DFT results

When the intermediate in the aqueous oxidation of the Ge-Ge bond of Ge(OGeH3)2(GeH3)-GeH3 (a cluster model of germanium under its native oxide) by HO2⁻ (3 further explicit waters, etchant at 1 mol/L, multistep oxidation; at this point: adduct) is calculated with ωB97M-V/SMD//B3LYP-D4, the Ge-Ge Wiberg bond order (bond to the leaving group) is 0.91, the q_IAO(central Ge) is 0.90 e and the IAO partial charge of the leaving germanium atom is 0.23 e.